compound, space group, system, theory, result
In1 Pd1 Ti6, #200, -, DFT-r2SCAN, unit-cell parameter a 5.133 Å
In1 O6 Sr2 Ta1, #12, -, DFT-r2SCAN, unit-cell parameter a 9.940 Å; b-axis length 5.755 Å; unit-cell parameter c 5.795 Å
Fe5 Pd1 Pt4, #10, -, DFT-PBEsol, unit-cell parameter a 4.590 Å; b-axis length 2.676 Å; unit-cell parameter c 10.96 Å; mass density 14.49 g/cc; mean nearest-neighbor separation 2.649 Å; lattice angle β of the conventional cell 97.06 °
Cl2 O6 Sr1, #43, -, DFT-r2SCAN, unit-cell parameter a 11.50 Å; b-axis length 12.60 Å; unit-cell parameter c 7.453 Å
C1 Si4, #5, -, DFT-r2SCAN, unit-cell parameter a 11.01 Å; b-axis length 4.995 Å; unit-cell parameter c 7.843 Å
Cs2Mo3As3, P-6m2, "Al substituting for As (site 2 of 2), 1 in 12", DFT-r2SCAN, unit-cell parameter a 10.90 Å; unit-cell parameter c 4.451 Å; mean dopant-site bond length (CN = 4) 2.718 Å; relative change in volume per atom 0.855 %
Ag1 Co1 Sb2, #164, -, DFT-r2SCAN, unit-cell parameter a 4.070 Å; unit-cell parameter c 5.599 Å; mass density 8.484 g/cc; mean nearest-neighbor separation 2.638 Å; average distance d_avg from Ag to the 8 nearest atoms 2.886 Å
Sn1 Te2, #186, "substitutional bismuth impurity at the tin site (Bi_{Sn}), 1 in 8", r2SCAN+D3(BJ), unit-cell parameter a 4.187 Å; unit-cell parameter c 12.57 Å; mean dopant-site bond length (CN = 6) 3.081 Å; relative change in volume per atom 0.171 %
In3Al3P5As, P1, -, DFT-r2SCAN, unit-cell parameter a 4.042 Å; b-axis length 7.005 Å; unit-cell parameter c 10.69 Å
C2 Ge1 Si13, #8, "substitutional phosphorus impurity at the silicon site (P_{Si}) (site 1 of 10), 1 in 26", DFT-r2SCAN, unit-cell parameter a 12.76 Å; b-axis length 7.328 Å; unit-cell parameter c 6.348 Å; mean nearest-neighbor distance dNN of the dopant site 1.991 Å; relative change in volume per atom -0.352 %
Ga5 N3 P2, #160, "substitutional magnesium impurity at the gallium site (Mg_{Ga}) (site 3 of 5), 1 in 15", DFT-PBEsol, unit-cell parameter a 3.401 Å; unit-cell parameter c 43.47 Å; mean nearest-neighbor distance dNN of the dopant site 1.955 Å; relative change in volume per atom -0.443 %
Sr4Bi2S, I4/mmm, -, DFT-HSE06, unit-cell parameter a 5.500 Å; unit-cell parameter c 17.54 Å; mass density 5.013 g/cc; mean nearest-neighbor separation 3.012 Å; average distance d_avg from Sr to the 2 nearest atoms 2.979 Å